LDA run on 1L-GeSe in the SnS-type phase, at -2% strain along the armchair axis with the other axis held, in a form with the polar displacement turned along the zigzag axis, on the polar form's lattice (remark: not checked against measurements) finished: E_tot w.r.t. the polar form = 4.12 meV per 4-atom cell
PBEsol run on 1L-GeS in the SnS-type phase, at +2% biaxial strain, in a form with the cell's two metals shifted opposite ways, on the polar form's lattice (remark: not checked against measurements) finished: E_tot w.r.t. the polar form = 110.91 meV per 4-atom cell
LDA run on 1L-SnTe in the SnS-type phase, at +1% biaxial strain, in a form with no polar shift, on the polar form's lattice (remark: not checked against measurements) finished: E_tot w.r.t. the polar form = 0.13 meV per 4-atom cell
r2SCAN run on 1L-SnS (SnS-type), at +4% biaxial strain, in a form with the polar displacement turned along the zigzag axis, on the polar form's lattice (remark: not checked against measurements) finished: E_tot w.r.t. the polar form = 314.42 meV per 4-atom cell